{"compound": "Nb2TcH", "space_group": "No. 140", "method": "DFT-r2SCAN", "volume per atom [Å³ per atom]": 13.7}
{"compound": "strontium gallate", "space_group": "No. 4", "method": "DFT-r2SCAN", "electron density-of-states effective mass [mₑ]": 0.38, "minimum directional electron effective mass [mₑ]": 0.37, "heaviest principal electron mass [mₑ]": 0.40, "energy separation to the next conduction band at the CBM [eV]": 2.32, "hole DOS mass [mₑ]": 5.43, "hole effective mass in the lightest direction [mₑ]": 4.18}
{"compound": "RbAuS", "space_group": "No. 63", "system": "gap: HSE06, wavelength: 589, thickness: 500", "method": "r²SCAN+rVV10 with independent particles and HSE06's gap, at 589 nm", "refractive index n at 589 nm (below the direct band gap)": 2.27, "birefringence Δn at 589 nm for a photon energy below the direct gap": 0.450}
{"compound": "ZnZrTe", "space_group": "No. 129", "method": "r²SCAN+rVV10", "density ρ [g/cm³]": 7.26, "energy above the lowest-energy combination of other phases [meV/atom]": 238, "atomisation energy per atom [eV per atom]": 3.90, "N(E_F) [per eV per atom]": 0.83}
{"compound": "LiBeP", "space_group": "No. 216", "method": "G0W0 from r²SCAN", "theoretical spin-orbit-corrected G0W0 minimum direct gap [eV]": 3.99, "theoretical difference between the direct and fundamental band gaps (G0W0+SOC) [eV]": 1.83}
{"compound": "TlIn(BO3)2", "space_group": "No. 148", "system": "temperature: 300, carriers: electrons, doping: 19", "method": "DFT-r2SCAN", "μ_e (AMSET, 300 K, second-best axis) [cm² V⁻¹ s⁻¹]": 40, "polar optical phonon (POP) fraction of intrinsic electron scattering at room temperature [%]": 96, "AMSET-calculated mobility at room temperature for an electron concentration of 10¹⁹ cm⁻³ [cm² V⁻¹ s⁻¹]": 48, "electron conductivity σ_n at room temperature (10¹⁹ electrons/cm³, AMSET) [S/cm]": 77, "peak n-type ZT at room temperature with an assumed lattice thermal conductivity": 0.09, "electron DP constant [eV]": 9.2}
{"compound": "K2TeSe2", "space_group": "No. 36", "method": "r²SCAN+rVV10", "formation enthalpy [eV per atom]": -0.98}
{"compound": "YRhB4", "space_group": "Cmmm", "method": "r²SCAN, at 300 K with vibrations", "vibrationally corrected r²SCAN volume at room temperature [Å³ per atom]": 10.31}
{"compound": "ZnTi3N2", "space_group": "No. 164", "method": "DFT-PBEsol", "electrical resistivity at 300 K [uOhm cm]": 37.0}
{"compound": "CaGa2N2", "space_group": "No. 166", "method": "DFT-HSE06", "volume per atom [Å³ per atom]": 13.2}
{"compound": "Li4TiCuP3", "space_group": "No. 44", "method": "r²SCAN+rVV10 with independent particles and HSE06's gap, where absorption reaches 1 per μm", "remark": "by direct transitions alone, 0.43 eV above the indirect gap", "E(α = 1 μm⁻¹) [eV]": 1.98}
{"compound": "Zn7Se5Br4", "space_group": "No. 119", "method": "r²SCAN+rVV10", "total magnetic moment per atom [Bohr magnetons per atom]": 0.00}
{"compound": "InAlTe3", "space_group": "Cc", "method": "DFT-r2SCAN", "volume per atom [Å³ per atom]": 35.1}
{"compound": "Sb2IBrF4", "space_group": "No. 6", "method": "r²SCAN+rVV10", "density ρ [g/cm³]": 4.60, "energy above the lowest-energy combination of other phases [meV/atom]": 48, "atomisation energy per atom [eV per atom]": 3.31}
{"compound": "CH5B5", "space_group": "No. 2", "method": "r²SCAN+rVV10", "maximum phonon frequency ω_max at the Gamma point (no NAC) [cm-1]": 2740, "phonon frequency ω of the strongest Raman-active mode with 700 < ω < 1400 cm⁻¹ [cm-1]": 727, "Raman scattering efficiency of the strongest peak in the 700–1400 cm⁻¹ range [10⁻⁹ per cm and steradian]": 156.2, "total Raman efficiency S_tot in the 700–1400 cm⁻¹ window without LO lines [10⁻⁹ per cm and steradian]": 473.2, "fraction of the full spectrum's integrated Raman intensity due to the strongest line from 700 to 1400 cm⁻¹ [%]": 15}
{"compound": "AuGa8", "space_group": "No. 139", "system": "wavelength: 633, thickness: 10", "method": "DFT-PBEsol", "minimum plasma energy over polarizations [eV]": 8.99, "reflectivity at 633 nm [%]": 90, "LSPR quality factor −ε′/ε″ (λ = 633 nm)": 2.33, "perceptual lightness L*": 96, "CIE a*": 0.00, "b* value": 0.00}